We ran r²SCAN+D3(BJ)-ATM on cesium indium ruthenium hydride (CsInRuH6) (P312, No. 149) and found that its low-frequency dielectric constant is 12. We ran HSE06 on the Ti-Zn-Al-In compound Ti6Zn2AlIn3 (I4mm, No. 107) and found that its V/N is 17 A^3/atom. We ran PBEsol on lanthanum silver silicide (LaAgSi) (I-4m2, No. 119) and found that its min. optical phonon freq. at Γ (imag. as negative) is 74.56 cm^-1, its phonon-limited in-plane resistivity ρab at room temperature is 82.04 micro-ohm cm, its e-ph resistivity at room temperature (I ∥ c) is 197.0 micro-ohm cm, its e-ph coupling constant is 0.762 and its mean free path of electrons at room temperature is 2.418 nm. We ran PBEsol on magnesium palladium silicide (Mg2PdSi2) (P4/mbm, No. 127) and found that its DOS within ~0.2 eV of EF is 0.347 states/eV per atom.